Simulation summary

1. Sn3S4Se2 (C2/m), sheet, 1 layer: rev-vdW-DF2 conduction band minimum below the vacuum level 5.45 eV
2. Ag9Cu (Pmmm), (1 1 0) slab, 9.3 Å film: DFT (r2SCAN) mean distance to the closest neighbouring atom 2.798 Å, z_max − z_min of the slab's atomic positions 7.037 Å, shortest nearest-neighbor distance 2.592 Å
3. Ta3Mo (Pmma), (1 0 0) slab, 6.9 Å film: vdW-DF-cx calculated band gap 0.00 eV
4. La2CoZnBi (P4/mmm), neutral bismuth-on-cobalt antisite, 30-atom cell, from the pure elements: MACE-MPA-0 (machine-learned potential) formation energy E_f 1.97 eV
5. Pd2Te3 (R-3): r²SCAN+D3(BJ)+SOC (remark: doubtful: it includes the strain energy of another functional's geometry) ΔE_f -0.33 eV atom⁻¹
6. Y2Pd2In (P4/mbm), (1 0 0) slab, 15.3 Å film: hybrid DFT (HSE06) work function 3.18 eV
7. Ba3Pb5 (Cmcm), (1 1 0) slab, 14.0 Å film: DFT (r2SCAN) work function 2.86 eV
8. ordered In0.6Ga0.4As0.4Sb0.6 (R3m), (11-20) slab, 8.8 Å film: DFT (LDA) calculated lowest direct band-gap energy E_dir 0.753 eV
9. ordered Cd0.5Hg0.5S0.5Se0.5 (P3m1), (11-20) slab, 8.5 Å film: DFT (LDA) VBM depth below vacuum 5.87 eV
10. HfZrTaTe4Se2 (Cm): r²SCAN+D3(BJ) ΔE_f -0.97 eV atom⁻¹
11. chalcopyrite ZnSnP2 (I-42d), Se substituting for Sn, 1 in 10: DFT (PBEsol) energy of substitution 2.14 eV
12. CaInAs (P4/nmm): DFT (PBEsol) ΔE_f -0.72 eV atom⁻¹
13. LaMnAl3 (Pm-3m), neutral aluminum-on-lanthanum antisite, 40-atom cell, from the pure elements: PET-OMat-S (machine-learned potential) formation energy E_f 3.10 eV
14. MgIr8, (110)-oriented film, about 12 Å thick ({100} on the underlying cubic axes), with Co for the outermost Ir: DFT (PBEsol) mean distance to the closest neighbouring atom 2.554 Å, geometric thickness (center to center of the outermost atoms) 9.077 Å, distance from a substituent to the closest unsubstituted atom of the slab 2.494 Å
15. MoPd12 (Im-3): LAK density of electronic states g(E) within roughly 0.4 eV on either side of the Fermi level 1.096 states/eV per atom
16. MgHf2Ga9 (P4/mmm), Ti substituting for Hf, 1 in 8: DFT (PBEsol) energy of substitution 0.20 eV